{"compound": "Ta2Ti3C5(010) surface", "space_group": "Immm", "system": "thickness t = 8.7 Å", "method": "r2SCAN+rVV10", "surface formation energy [J m-2]": 2.02}
{"compound": "AlBiS2", "space_group": "P2/c", "system": "(010) surface, 10.5 Å film", "method": "HSE06", "remark": "doubtful: it includes the strain energy of another functional's geometry", "surface formation energy [J m-2]": 0.44}
{"compound": "NbCuTe2(001) surface", "space_group": "P21/m", "system": "thickness t = 20.6 Å", "method": "r2SCAN+SOC", "surface formation energy [J m-2]": 0.54}
{"compound": "TiCuSb", "space_group": "I4/mmm", "system": "(001) surface, 20.1 Å film", "method": "HSE06", "remark": "doubtful: it includes the strain energy of another functional's geometry", "surface formation energy [J m-2]": 0.89}
{"compound": "ZrPtSi(10-10) surface", "space_group": "P63mc", "system": "thickness t = 3.6 Å", "method": "PET-MAD-S 1.6 (machine-learned potential)", "surface formation energy [J m-2]": 2.14}
{"compound": "Zr4Al", "space_group": "I4/m", "system": "(110) surface, 9.9 Å film", "method": "LDA", "remark": "doubtful: it includes the strain energy of another functional's geometry", "surface formation energy [J m-2]": 2.29}
{"compound": "CdGeTeO6", "space_group": "P312", "system": "(11-20) surface, 5.1 Å film", "method": "HISS", "remark": "doubtful: it includes the strain energy of another functional's geometry", "surface formation energy [J m-2]": 1.35}
{"compound": "Li2CaI4", "space_group": "C2/m", "system": "(010) surface, 11.4 Å film", "method": "HISS+SOC", "remark": "doubtful: it includes the strain energy of another functional's geometry", "surface formation energy [J m-2]": 0.22}
{"compound": "NaBaAgSnSe4", "space_group": "I-4", "system": "(100) surface, 3.7 Å film", "method": "mBEEF", "remark": "doubtful: it includes the strain energy of another functional's geometry", "surface formation energy [J m-2]": 0.22}
{"compound": "Mg3CuAl3Ge2(10-10) surface", "space_group": "P-62m", "system": "thickness t = 11.6 Å", "method": "PET-OMat-S (machine-learned potential)", "surface formation energy [J m-2]": 0.75}
{"compound": "Ir4CuAl5(110) surface", "space_group": "P4/mmm", "system": "thickness t = 4.2 Å", "method": "PET-MAD-S 1.6 (machine-learned potential)", "surface formation energy [J m-2]": 2.07}
{"compound": "D019 Ti3Al(10-10) surface", "system": "thickness t = 9.9 Å", "method": "EAM (force field)", "surface formation energy [J m-2]": 1.35}
{"compound": "ordered Cs0.5K0.5C(010) surface", "space_group": "Pnma", "system": "thickness t = 11.7 Å", "method": "r2SCAN", "surface formation energy [J m-2]": 0.29}
{"compound": "MgZn2Te3(100) surface", "space_group": "I-4m2", "system": "thickness t = 6.5 Å", "method": "WC", "remark": "doubtful: it includes the strain energy of another functional's geometry", "surface formation energy [J m-2]": 0.35}
{"compound": "MnNi3Ga(010) surface", "space_group": "C2/c", "system": "thickness t = 12.9 Å", "method": "PBEsol", "surface formation energy [J m-2]": 2.57}
{"compound": "PtAgCu5Al", "space_group": "R3m", "system": "(11-20) surface, 4.2 Å film", "method": "EAM (force field)", "surface formation energy [J m-2]": 1.52}
{"compound": "RbMgSbBr6", "space_group": "P312", "system": "(11-20) surface, 14.1 Å film", "method": "SOGGA", "remark": "doubtful: it includes the strain energy of another functional's geometry", "surface formation energy [J m-2]": 0.15}
{"compound": "V4N3(100) surface", "space_group": "I4/mmm", "system": "thickness t = 6.1 Å", "method": "r2SCAN", "surface formation energy [J m-2]": 1.55}
{"compound": "BaNiO2", "space_group": "Cmcm", "system": "(100) surface, 11.3 Å film", "method": "PBEsol", "surface formation energy [J m-2]": 1.09}
{"compound": "Pt2CuAl(100) surface", "space_group": "I4/mmm", "system": "thickness t = 8.0 Å", "method": "PBEsol", "surface formation energy [J m-2]": 2.19}
{"compound": "HgZn2S2Se", "space_group": "R3m", "system": "(11-20) surface, 7.9 Å film", "method": "r2SCAN+D3(BJ)", "surface formation energy [J m-2]": 0.38}
{"compound": "Nb2W8Mo", "space_group": "C2/m", "system": "(001) surface, 6.8 Å film", "method": "PBEsol", "surface formation energy [J m-2]": 3.83}
{"compound": "Pd2AuZn(110) surface", "space_group": "Fm-3m", "system": "thickness t = 11.0 Å", "method": "r2SCAN", "surface formation energy [J m-2]": 1.26}
{"compound": "In3Se2", "space_group": "R-3m", "system": "(10-11) surface, 10.5 Å film", "method": "TM", "remark": "doubtful: it includes the strain energy of another functional's geometry", "surface formation energy [J m-2]": 0.56}
{"compound": "Sc2ZnAl2(100) surface", "space_group": "P4/mbm", "system": "thickness t = 6.5 Å", "method": "HSE12s", "remark": "doubtful: it includes the strain energy of another functional's geometry", "surface formation energy [J m-2]": 1.56}
{"compound": "BaSr4Ca8(110) surface", "space_group": "C2/m", "system": "thickness t = 10.3 Å", "method": "HSE06", "remark": "doubtful: it includes the strain energy of another functional's geometry", "surface formation energy [J m-2]": 0.47}
{"compound": "Cs2Ge3Te5", "space_group": "C2/m", "system": "(010) surface, 8.7 Å film", "method": "PBEsol", "surface formation energy [J m-2]": 0.23}
{"compound": "rock salt SrS(110) surface", "space_group": "Fm-3m", "system": "thickness t = 4.2 Å", "method": "HSE06", "surface formation energy [J m-2]": 0.72}
{"compound": "KHO", "space_group": "P21/c", "system": "(010) surface, 3.9 Å film", "method": "optB88-vdW", "remark": "doubtful: it includes the strain energy of another functional's geometry", "surface formation energy [J m-2]": 0.38}
{"compound": "AgAuSn", "space_group": "F-43m", "system": "(110) surface, 6.8 Å film", "method": "rVV10", "remark": "doubtful: it includes the strain energy of another functional's geometry", "surface formation energy [J m-2]": 0.81}
{"compound": "Au4Ag5In(100) surface", "space_group": "C2/m", "system": "thickness t = 14.5 Å", "method": "HSE12", "remark": "doubtful: it includes the strain energy of another functional's geometry", "surface formation energy [J m-2]": 0.98}
{"compound": "Cu3BiS4(010) surface", "space_group": "Pmn21", "system": "thickness t = 13.0 Å", "method": "HSE06", "remark": "doubtful: it includes the strain energy of another functional's geometry", "surface formation energy [J m-2]": 0.25}